Within DFT-r2SCAN, the (11-2) facet of Ni2Pd13 in P-1 is found to have a H adsorption energy (r2SCAN) of -0.54 eV, a CO adsorption energy (r2SCAN) of -1.91 eV and a r2SCAN adsorption energy of H relative to that of CO of 1.37 eV.
Within DFT-r2SCAN, the (100) facet of ordered Ni2Sn0.5Ge0.5 in P21/m (slab: large) is found to have a H adsorption energy (r2SCAN) of -0.25 eV, a Cl adsorption energy (r2SCAN) of -1.15 eV and a r2SCAN-calculated ΔΔE_ads(H − Cl) of 0.90 eV.
The (0001) facet of CoTi2S4 in P-3m1 (slab: large) was studied in DFT-r2SCAN, where its H adsorption energy (r2SCAN) equals 0.46 eV, its OH adsorption energy (r2SCAN) equals 0.06 eV and its r2SCAN adsorption energy of H relative to that of OH equals 0.40 eV.
Within DFT-r2SCAN, the (114) facet of CuAu7 in I4/mmm (slab: large) is found to have a H adsorption energy (r2SCAN) of 0.01 eV, an O adsorption energy (r2SCAN) of 1.71 eV and a r2SCAN-calculated ΔΔE_ads(H − O) of -1.70 eV.
The (001) facet of LiCr4N5 in I4/m (slab: large) was studied in DFT-r2SCAN, where its H adsorption energy (r2SCAN) equals -0.73 eV, its Cl adsorption energy (r2SCAN) equals -0.63 eV and its r2SCAN-calculated ΔΔE_ads(H − Cl) equals -0.11 eV.
The (100) facet of TiNb3O4 in I4/mmm was studied in DFT-r2SCAN, where its H adsorption energy (r2SCAN) equals -0.58 eV.
The (111) surface of fluorite-type CoSi2 in Fm-3m (slab: large) was studied in DFT-r2SCAN, where its H adsorption energy (r2SCAN) equals -0.61 eV, its S adsorption energy (r2SCAN) equals -1.00 eV and its r2SCAN-calculated ΔΔE_ads(H − S) equals 0.38 eV.
Within DFT-r2SCAN, the (001) surface of Ta8Mo4AsS23 in Cm (slab: large) is found to have a H adsorption energy (r2SCAN) of -0.62 eV.
The (112) facet of ThNiRhGa2 in P4/nmm was studied in DFT-r2SCAN, where its H adsorption energy (r2SCAN) equals -0.75 eV, its CH3 adsorption energy (r2SCAN) equals 0.32 eV and its r2SCAN adsorption energy of H relative to that of CH3 equals -1.08 eV.
The (001) facet of Hf5Re3Hg3 in I4mm (slab: large) was studied in DFT-r2SCAN, where its H adsorption energy (r2SCAN) equals 0.14 eV.
Within DFT-r2SCAN, the (001) facet of RhPdBi6 in Pmmn (slab: large) is found to have a H adsorption energy (r2SCAN) of 0.17 eV, a CO adsorption energy (r2SCAN) of -0.69 eV and a r2SCAN adsorption energy of H relative to that of CO of 0.86 eV.
The (0001) facet of Pt4ZnGa4Si3 in R3m (slab: large) was studied in DFT-r2SCAN, where its H adsorption energy (r2SCAN) equals -0.06 eV, its CO adsorption energy (r2SCAN) equals -0.57 eV and its r2SCAN adsorption energy of H relative to that of CO equals 0.51 eV.
The (01-12) surface of LuZr2As3 in P-3m1 was studied in DFT-r2SCAN, where its H adsorption energy (r2SCAN) equals 0.16 eV.
The (10-14) surface of LuYBi2 in R-3m (slab: large) was studied in DFT-r2SCAN, where its H adsorption energy (r2SCAN) equals 0.84 eV, its CO adsorption energy (r2SCAN) equals -0.80 eV and its r2SCAN adsorption energy of H relative to that of CO equals 1.63 eV.
Ni12Zn9Sn2Ge in P-3m1 was studied in DFT-r2SCAN, where its H adsorption energy (r2SCAN) equals -0.68 eV, its O adsorption energy (r2SCAN) equals 0.06 eV and its r2SCAN-calculated ΔΔE_ads(H − O) equals -0.73 eV.
The (100) facet of Cu5Si in C2/m (slab: large) was studied in DFT-r2SCAN, where its H adsorption energy (r2SCAN) equals -0.42 eV.
The (11-20) facet of PdAuTl3 in P3m1 (slab: large) was studied in DFT-r2SCAN, where its H adsorption energy (r2SCAN) equals 0.15 eV, its CO adsorption energy (r2SCAN) equals -0.70 eV and its r2SCAN adsorption energy of H relative to that of CO equals 0.85 eV.
The (010) surface of Cu11O3 in Cmme was studied in DFT-r2SCAN, where its H adsorption energy (r2SCAN) equals -1.88 eV, its O adsorption energy (r2SCAN) equals 0.35 eV and its r2SCAN-calculated ΔΔE_ads(H − O) equals -2.24 eV.
The (001) facet of TaNi4Pb in P4/nmm was studied in DFT-r2SCAN, where its H adsorption energy (r2SCAN) equals -0.28 eV, its S adsorption energy (r2SCAN) equals 0.77 eV and its r2SCAN-calculated ΔΔE_ads(H − S) equals -1.06 eV.
RhIrP in F-43m (slab: large) was studied in DFT-r2SCAN (remark: −0.61 eV and −0.26 eV on other faces), where its H adsorption energy (r2SCAN) equals -0.65 eV.
The (100) facet of Mn2FeRu5 in Amm2 (slab: large) was studied in DFT-r2SCAN, where its H adsorption energy (r2SCAN) equals -0.77 eV, its OH adsorption energy (r2SCAN) equals -0.84 eV and its r2SCAN adsorption energy of H relative to that of OH equals 0.07 eV.
Within DFT-r2SCAN, C14 ZrAl2 in P63/mmc (slab: large) is found to have a H adsorption energy (r2SCAN) of -0.81 eV, a N adsorption energy (r2SCAN) of -2.11 eV and a r2SCAN-calculated ΔΔE_ads(H − N) of 1.30 eV.
The (001) facet of PdAu10ZnTl6As4P8 in Pm (slab: large) was studied in DFT-r2SCAN, where its H adsorption energy (r2SCAN) equals 0.05 eV, its CO adsorption energy (r2SCAN) equals -0.58 eV and its r2SCAN adsorption energy of H relative to that of CO equals 0.63 eV.
Within DFT-r2SCAN, the (10-110) facet of Sc3Hf2N5 in R-3m is found to have a H adsorption energy (r2SCAN) of -0.32 eV.